Simulation summary

At the r²SCAN level, AcAg3Sc2O6 (P63/mcm) shows a net magnetic moment μ of 0.0 μB/atom.

At the r²SCAN level, NbCrPt5 (Immm) shows a largest site-resolved magnetic moment of 3.13 μ_B, a magnetisation μ0M of 0.03 T, an absolute value of the spin polarization at EF of 24 % and an energy of the lowest non-ferromagnetic order relative to the ferromagnetic state of -339 meV per magnetic atom.

At the r²SCAN level, CuIn2Si2N5 (Pbcm) shows a cell volume per atom of 13 Å^3/atom.

At the r²SCAN level, Gd3RuO7 (Cmc21) shows a formation enthalpy of -3.0 eV atom⁻¹.